trigonal Co6PtGe4 in P3m1 by DFT (r2SCAN) → magnetization M 0.56 μB/atom
tetragonal Fe3Co4Sn in P4/mmm by DFT (PBEsol) → magnetization M 1.78 μB/atom
tetragonal Nb2MnPd9 in P4/mmm by DFT (r2SCAN) → magnetization M 0.43 μB/atom
rhombohedral SrFeBi2O6 in R3, uniaxial [0001] strain of +2% by B1WC → magnetization M 0.40 μB/atom
orthorhombic Co3Ni3Ru2 in Pmmm by HSE12s → magnetization M 1.61 μB/atom
rhombohedral Co2AgAl4 in R-3m, FM spin arrangement by DFT (r2SCAN) → magnetization M 0.25 μB/atom
wolframite-type iron tungstate, biaxially strained by +2.25% in the (001) plane, cell otherwise fixed by LDA+U → magnetization M 0.67 μB/atom
tetragonal Ti2CrCoPt2Al2 in P-4m2 by DFT (r2SCAN) (remark: doubtful) → magnetization M 0.12 μB/atom
tetragonal LaCe2SnO in P4/mmm by PBEsol+SOC → magnetization M 0.29 μB/atom
orthorhombic Co5CuTi6 in Cmmm by DFT (r2SCAN) → magnetization M 0.30 μB/atom
rhombohedral EuOF (europium oxyfluoride) in R-3m by hybrid DFT (HSE06) → magnetization M 2.00 μB/atom
tetragonal NpSi3 in P4/mmm by OFR2 → magnetization M 0.00 μB/atom
tetragonal ScFe2Ga4 in I4/mmm by DFT-LDA → magnetization M 0.48 μB/atom
trigonal HfVSe2Te2 in P-3m1 by rev-vdW-DF2 → magnetization M 0.20 μB/atom
monoclinic Mg2Al2FeS6 in C2/m by DFT (PBEsol) → magnetization M 0.36 μB/atom
trigonal Mn2Rh3Sb in P-3m1, (0001) in-plane biaxial strain of -1.5% by DFT (r2SCAN) → magnetization M 1.67 μB/atom
hexagonal ZrNi2Cd3 in P6/mmm, at the lattice parameters of ZrNi2Zn3 by hybrid DFT (HSE06) → magnetization M 0.00 μB/atom
CoPd4Ga5 in P4/mmm, on the lattice of CoPd4Al5 by DFT (PBEsol) → magnetization M 0.07 μB/atom
tetragonal Ca2CuFeO3Se in P4/nmm by hybrid DFT (HSE06) → magnetization M 0.62 μB/atom
tetragonal CoFe2Zn in P4mm by MVS → magnetization M 1.78 μB/atom
monoclinic Fe2Pd8Ga in C2/m by DFT (PBEsol) → magnetization M 0.72 μB/atom
trigonal Ti2Ru in P-3m1 by DFT (r2SCAN) → magnetization M 0.42 μB/atom
tetragonal Ti3Au2In in P4/mmm, P = 4 GPa by DFT (PBEsol) (remark: doubtful) → magnetization M 0.00 μB/atom
monoclinic CoRuCu10 in Cm, Cm-ordered by DFT (PBEsol) → magnetization M 0.14 μB/atom